| Crystal | Space group | System | Functional | Remark | Result |
|---|---|---|---|---|---|
| C | Fd-3m | Si on C's site next to a vacancy of C, charge -1, spin 1/2, about C2h symmetry, nucleus: C with 3 C at 1.52 to 1.56 Å and 1 Si at 1.95 Å, 2.68 Å from the atom with the most spin, mean of 2 alike | PBEsol on HSE06 geometries | - | isotropic ¹³C hyperfine coupling constant -3.22 MHz; axial component b of the carbon-13 hyperfine tensor (A∥ = a + 2b) 0.22 MHz; net spin within the atom's Voronoi cell 0.003 electrons |
| 3C-SiC | F-43m, no. 216 | H_i-C_Si associate, 3C polytype, charge 0, spin 1/2, about C3v symmetry, nucleus: C with 1 C at 1.57 Å and 3 Si at 1.90 to 1.95 Å, 1.57 Å from the atom with the most spin, mean of 3 alike | r2SCAN on HSE06 geometries | in a test radical the isotropic part was over 25% off the all-electron value | isotropic ¹³C hyperfine coupling constant -9.92 MHz; axial component b of the carbon-13 hyperfine tensor (A∥ = a + 2b) 1.47 MHz |